Computed values

Calculations on Pd5Ti3 (P4/mmm, No. 123) (ε_[100] = +2.4%, uniaxial) with HSE03 yield an atomic volume of 15.3 Å3/atom.
With PET-OMat-S (machine-learned potential), we obtain for RuScNa2O6 (P4/mmm, No. 123) (P4/mmm configuration, 67% heteroatomic pairs) an atomic volume of 12.5 Å3/atom.